* PbHg₂Te₃ (P3̄m1, trigonal), under an applied pressure of 3 GPa: PBEsol+D3(BJ) volume per atom 26.6 Å3/atom
* CuAgZnBr₄ (P1, triclinic), P1 atomic arrangement with 50% mixed pairs: PET-OMAD-S (machine-learned potential) ΔE_f -0.60 eV/atom
* Ru₃AgCu₂ (P3m1, trigonal): r2SCAN meta-GGA ρ 10.87 g/cm^3, mean nearest-neighbor separation 2.574 angstrom, unit-cell edge length a 2.681 angstrom, lattice parameter c 13.21 angstrom, avg. NN distance at the Ru site (12 neighbors) 2.690 angstrom
* Ge₃H₁₀Cl₂N₂O₄ (P1̄, triclinic): rVV10 ΔE_f -0.06 eV/atom
* In4AlP2Sb3 (C2), +1.8% shear strain between [001] and [010]: DFT (PBEsol) (remark: doubtful: the gap is so narrow that the bands may be inverted) harmonic average of the effective mass of holes over crystal directions 0.062 m_e
* VNiPd (Pmmn, orthorhombic): r2SCAN meta-GGA ρ 9.397 g/cm^3, mean nearest-neighbor separation 2.510 angstrom, unit-cell edge length a 3.648 angstrom, unit-cell parameter b 7.954 angstrom, lattice parameter c 5.263 angstrom, avg. NN distance at the V site (12 neighbors) 2.618 angstrom
* MnCo7 (P-6m2): HSE06 hybrid DFT (remark: doubtful: it relaxed to a cell whose proportions differ from the given one's by over 8%) calculated band gap 0.00 eV
* Rb₂CsRuF₆ (Fm3̄m, cubic): SevenNet-l3i5 (machine-learned potential) ΔE_f -2.35 eV/atom
* sulphur trioxide (P2₁/c, monoclinic), +6.75% shear deformation between [001] and [010]: DD-r2SCANH calculated minimum vertical band gap 10.17 eV, median optical transition energy 16.12 eV
* In₄SnSb₂Se (Ama2, orthorhombic): PET-OMAD-S (machine-learned potential) Voigt–Reuss–Hill shear modulus 15.45 GPa, Young's modulus (Voigt–Reuss–Hill average) 41.11 GPa, highest zone-center phonon frequency of the computed cell 197.0 cm⁻¹, energy per atom referenced to the I4̄2m atomic arrangement 9.399 meV per atom, Poisson's ratio (Voigt–Reuss–Hill average) 0.330, polycrystalline longitudinal sound velocity 3.308 km s⁻¹
* Ti7Sn (I4/mmm): DFT (PBEsol) polycrystalline transverse sound velocity 2.140 km s⁻¹, θ_D from elastic constants 279.7 K
* α-lithium nitride: DFT (PBEsol) (remark: doubtful: two programs disagree under PBEsol) lowest zone-centre optic mode frequency (negative when imaginary) -84.49 cm⁻¹